[r2SCAN with HSE06 band edges] Y2WO6 (P212121), Mg on Y's site, site 4a at 0.02 0.1 0.47: emission linewidth at 300 K for electron capture by the 0 charge state = 0.69 eV